Calculated properties

Compound	Symmetry	Case	Functional	Result
ZrP2O6Cl2	No. 164	-	DFT-LDA	harmonic average of the effective mass of holes over crystal directions 5.393 m0
LiCd2GaSe3S	Cm	Cm order with 50% unlike pairs	PET-OMat-S+D3(BJ) (machine-learned potential)	V/N 24.6 Å3/atom